Calculated properties

crystal	symmetry	case	method	result
monoclinic AgWS2I	P2/c	hydrogen interstitial (H(i))	the study of a defect (r2SCAN+rVV10, against HSE06's band edges)	defect formation energy at mid-gap under the most favorable growth conditions 1.87 eV
trigonal Cs6Pb6Ti4Si2O21	P-31m	barium at the cesium position (Ba(Cs))	the study of a defect (r2SCAN, against HSE06's band edges, with one trapped carrier's self-interaction removed)	defect formation energy at mid-gap under the most favorable growth conditions 0.18 eV
orthorhombic Cs2Mg3Te4	Ibam	lithium at the magnesium position (Li(Mg))	the study of a defect (r2SCAN+rVV10, against HSE06's band edges, with one trapped carrier's self-interaction removed)	defect formation energy at mid-gap under the most favorable growth conditions -0.06 eV
hexagonal BeWN2	P63mc	hydrogen interstitial (H(i))	the study of a defect (r2SCAN, against HSE06's band edges)	defect formation energy at mid-gap under the most favorable growth conditions 2.85 eV
LiBeSb	P4/nmm	interstitial H	the study of a defect (r2SCAN, against HSE06's band edges)	defect formation energy at mid-gap under the most favorable growth conditions 0.99 eV
AgGa2O3(OH)	Pmn21	Zn on Ga's site	the study of a defect (r2SCAN+rVV10, against HSE06's band edges)	defect formation energy at mid-gap under the most favorable growth conditions 0.78 eV
Ruddlesden-Popper Sr2SnO4	I4/mmm	potassium at the strontium position (K(Sr))	the study of a defect (r2SCAN, against HSE06's band edges, with one trapped carrier's self-interaction removed)	defect formation energy at mid-gap under the most favorable growth conditions -0.10 eV
monoclinic IrBiSb	P21/c	hydrogen interstitial (H(i))	the study of a defect (r2SCAN, against HSE06's band edges)	defect formation energy at mid-gap under the most favorable growth conditions 1.30 eV
monoclinic Mg2SnSe3	C2/c	hydrogen interstitial (H(i))	the study of a defect (r2SCAN, against HSE06's band edges)	defect formation energy at mid-gap under the most favorable growth conditions 1.70 eV
HfGeO4	I41/a	interstitial Ru	the study of a defect (r2SCAN, against HSE06's band edges)	defect formation energy at mid-gap under the most favorable growth conditions 5.38 eV; E_f(Ru_i) at EF = E_VBM + Eg/2 with μ_Ru at its elemental value 5.38 eV
monoclinic Tl2ThI6	C2/c	tellurium at the iodine position (Te(I))	the study of a defect (r2SCAN+rVV10, against HSE06's band edges)	defect formation energy at mid-gap under the most favorable growth conditions 0.53 eV
trigonal WONH	P3m1	hydrogen monovacancy (V(H))	the study of a defect (r2SCAN+rVV10, against HSE06's band edges)	defect formation energy at mid-gap under the most favorable growth conditions 0.65 eV
cubic Sr3PbSe4	I-43m	arsenic at the selenium position (As(Se))	the study of a defect (r2SCAN+rVV10, against HSE06's band edges, with one trapped carrier's self-interaction removed)	defect formation energy at mid-gap under the most favorable growth conditions 0.50 eV
monoclinic YTa3O9	P21/m	copper interstitial (Cu(i))	the study of a defect (r2SCAN, against HSE06's band edges, with one trapped carrier's self-interaction removed)	defect formation energy at mid-gap under the most favorable growth conditions 0.00 eV; E_f(Cu_i) at EF = E_VBM + Eg/2 with μ_Cu at its elemental value 0.00 eV
orthorhombic Si2H2S3	Pnma	phosphorus at the sulfur position (P(S))	the study of a defect (r2SCAN+rVV10, against HSE06's band edges)	defect formation energy at mid-gap under the most favorable growth conditions 1.38 eV
trigonal PbThI6	P-31c	hydrogen interstitial (H(i))	the study of a defect (r2SCAN+rVV10, against HSE06's band edges)	defect formation energy at mid-gap under the most favorable growth conditions 1.70 eV
Al4Si2C5	P21/c	Ge on Si's site	the study of a defect (r2SCAN, against HSE06's band edges)	defect formation energy at mid-gap under the most favorable growth conditions 1.02 eV
monoclinic NaAgScInO4	P21/m	cadmium at the indium position (Cd(In))	the study of a defect (r2SCAN, against HSE06's band edges)	defect formation energy at mid-gap under the most favorable growth conditions 0.08 eV
K3Er2(PO4)3	C2/c	interstitial H	the study of a defect (r2SCAN, against HSE06's band edges)	defect formation energy at mid-gap under the most favorable growth conditions 1.53 eV
monoclinic Ca2P2Se6	P21/c	silicon at the phosphorus position (Si(P))	the study of a defect (r2SCAN, against HSE06's band edges, with one trapped carrier's self-interaction removed)	defect formation energy at mid-gap under the most favorable growth conditions 0.04 eV
orthorhombic CdSiP2	Pna21	silver at the cadmium position (Ag(Cd))	the study of a defect (r2SCAN+rVV10, against HSE06's band edges)	defect formation energy at mid-gap under the most favorable growth conditions 0.17 eV
trigonal Y2CF2	P-3m1	hydrogen interstitial (H(i))	the study of a defect (r2SCAN, against HSE06's band edges)	defect formation energy at mid-gap under the most favorable growth conditions 0.27 eV
Hf3SnO7	Pca21	Sc on Hf's site	the study of a defect (r2SCAN+rVV10, against HSE06's band edges)	defect formation energy at mid-gap under the most favorable growth conditions 0.22 eV
monoclinic As4S4	C2/c	phosphorus at the sulfur position (P(S))	the study of a defect (r2SCAN+rVV10, against HSE06's band edges)	defect formation energy at mid-gap under the most favorable growth conditions 1.07 eV